Calculated properties

Within SevenNet-0 (machine-learned potential), GaAuU (space group P63/mmc) is found to have a V/N of 19.8 Å³/atom.
Within PBEsol, SnIn2Se (space group Amm2) is found to have an energy relative to the ordered I-42d structure of 45.86 meV/atom.
orthorhombic ZrCaO3 (+0.8% uniaxial strain along [010]) was studied in PBEsol, where its median optical transition energy E_med equals 7.881 eV, its ΔE vs. the undeformed cell equals 0.543 meV/atom and its σ_uniaxial (tensile > 0) equals 1.935 GPa.
Sb2STe2 (space group Cm) was studied in PBE0@PBE, where its theoretical direct band gap equals 1.355 eV.
Mg4CdSe2Te3 (space group C2/m) (at 1.5 GPa) was studied in r²SCAN, where its unit cell dimension a equals 13.57 Å, its lattice parameter b equals 4.081 Å, its lattice parameter c equals 10.02 Å, its mass per unit volume equals 5.202 g/cm^3, its ⟨d_NN⟩ equals 2.752 Å and its average nearest-neighbor distance at the 6-coordinate Mg site equals 2.876 Å.
Within MACE-MPA-0 (machine-learned potential), Pd8Co2MnFe (space group P-31m) is found to have a minimum optical phonon frequency ω_min at the Γ point (imaginary modes negative) of -34.79 cm⁻¹.
AgPt7 (space group Fm-3m) was studied in EAM (force field), where its polycrystalline longitudinal elastic wave velocity v_l equals 4.204 km s⁻¹, its speed of sound (shear waves, polycrystal) equals 1.782 km s⁻¹ and its Debye temperature from elastic constants equals 243.1 K.
Within r²SCAN, Zn3LiKO4 (space group Cm) (+1.5% biaxial strain in the (001) plane, other dimensions held) is found to have a ⟨d_NN⟩ of 2.045 Å, a min. K–1NN distance of 2.855 Å and a distance from potassium to the furthest atom in its first coordination sphere of 3.007 Å.
Within HSE06, Yb2O2S (space group P-3m1) (at 12 GPa) (remark: doubtful) is found to have an electron band mass of 0.61 m_e.
NiCoFe2Mn (space group P4mm) was studied in PET-OMat-S (machine-learned potential), where its formation enthalpy equals 0.01 eV/atom.
HfSe2I2 (space group P-1) was studied in rev-vdW-DF2, where its formation enthalpy equals -1.03 eV/atom.
Nb3W5 (space group Im-3m) (-3.6% biaxial strain in the (001) plane, other dimensions held) was studied in r2SCAN+SOC, where its near-Fermi-level density of states (DOS, window half-width ≈ 0.2 eV) equals 0.413 states/eV per atom.
Within HSE06, ZnCo2Gd3 (space group P4/mmm) is found to have a net magnetization of 3.90 Bohr magnetons per atom.
Within MACE-MPA-0 (machine-learned potential), Y2ScNbO7 (space group Cmcm) is found to have a minimum optical phonon frequency ω_min at the Γ point (imaginary modes negative) of -221.9 cm⁻¹.
Within PBEsol, In2GeTe4 (space group I-4m2) is found to have a formation enthalpy of -0.11 eV/atom.
GaFe6Ge (space group P4/mmm) was studied in PBEsol, where its near-Fermi-level density of states (DOS, window half-width ≈ 0.2 eV) equals 0.519 states/eV per atom, its spin polarisation in the vicinity of the Fermi level equals -61.09 % and its maximum atom-resolved spin moment equals 2.291 μB.
Sn3CdMg2O6 (space group Cm) was studied in MGGAC, where its electron band mass equals 0.30 m_e.
Within PBEsol, Mn2FeSn (space group P4/mmm) (remark: without LO-TO splitting) is found to have a highest-frequency Γ mode without LO–TO splitting of 291 cm⁻¹.
In2Co2Ir2ZrHf (space group P-4m2) (-2.4% biaxial strain in the (001) plane) was studied in v2-sregTM, where its near-Fermi-level density of states (DOS, window half-width ≈ 0.2 eV) equals 0.319 states/eV per atom, its spin polarisation in the vicinity of the Fermi level equals 88.82 % and its maximum atom-resolved spin moment equals 1.156 μB.
Ba3As2Sb (space group P-62m) was studied in evGW0@PBEsol, where its theoretical direct band gap equals 1.187 eV.
Within EAM (force field), Co2FeTi2 (space group Immm) (+2% uniaxial strain along [001]) is found to have a ΔE vs. the undeformed cell of 2.515 meV/atom and a σ_uniaxial (tensile > 0) of 2.845 GPa.
Mg2Be4SeTe5 (space group Cm) (at 3 GPa) was studied in BEEF-vdW (remark: doubtful), where its electron band mass equals 0.39 m_e.
Fe5Si (space group C2/m) (spins ferromagnetic) was studied in LDA, where its formation enthalpy equals -0.22 eV/atom.
NpLi3S4 (space group Fmmm) was studied in HSE06, where its maximum atom-resolved spin moment equals 2.312 μB.